First-principles data

## zinc-blende boron monophosphide (F-43m), -1% [110] uniaxial strain
WC results
strain energy E<sub>s</sub>: 1.576 meV per atom
axial stress under uniaxial loading (tensile positive): -3.939 GPa

## Zn2Al (Cmmm)
SG4 results
V/N: 15.0 Å^3/atom

## VCrPt<sub>4</sub> (Pmmm), +1.5% [010] uniaxial strain
r²SCAN results
remark: doubtful
V/N: 14.7 Å^3/atom

## Ca<sub>4</sub>Cu<sub>4</sub>SbAs<sub>3</sub> (I4mm)
r2SCAN+D4 results
calculated band gap E<sub>g</sub>: 0.00 eV

## Hf2Cl4I3Br (P1)
GAM results
remark: doubtful: it includes the strain energy of another functional's geometry
formation energy per atom: -1.34 eV/atom

## Rb<sub>2</sub>ZrCl<sub>2</sub>I<sub>4</sub> (C2/m)
rMS-RPBEl results
remark: doubtful
average electron effective mass: 1.77 m_e

## MgCdZn<sub>2</sub>TeSe<sub>3</sub> (Cm), [010], [001] shear strain component = +2.25%
PBEsol results
lowest Γ-point phonon frequency excluding acoustic modes (imaginary reported as negative): 52.26 cm⁻¹

## 2H-tungsten(IV) sulfide, +3% [11-20] uniaxial strain
PET-OMAD-S+D3(BJ) (machine-learned potential) results
strain energy E<sub>s</sub>: 10.80 meV per atom
axial stress under uniaxial loading (tensile positive): 6.921 GPa

## MgCdZnO3 (P-3m1)
SevenNet-l3i5 (machine-learned potential) results
lowest Γ-point phonon frequency excluding acoustic modes (imaginary reported as negative): 53.26 cm⁻¹

## NiPtAl<sub>2</sub> (P4/mmm), +0.8% [001] uniaxial strain
GAM results
calculated band gap E<sub>g</sub>: 0.00 eV

## NiAu<sub>3</sub> (P4/mmm)
WC results
formation energy per atom: 0.04 eV/atom

## Zn<sub>3</sub>CdBi<sub>2</sub>P<sub>2</sub>N<sub>8</sub> (P1)
PBEsol+D3(BJ) results
remark: doubtful: it includes the strain energy of another functional's geometry
formation energy per atom: -0.17 eV/atom

## InAl2As2Bi (Pm), on the lattice of InAl2As2Sb
PBEsol results
remark: without LO-TO splitting
maximum zone-center phonon frequency (no LO-TO splitting): 358 cm⁻¹

## 3R-moly disulfide
PBE0 results
calculated lowest direct bandgap: 2.813 eV

## K<sub>2</sub>RbOBr (P4/mmm)
GAM results
formation energy per atom: -1.21 eV/atom

## SiSn (P3m1), +2.4% biaxial strain in the (10-10) plane
r²SCAN results
V/N: 28.0 Å^3/atom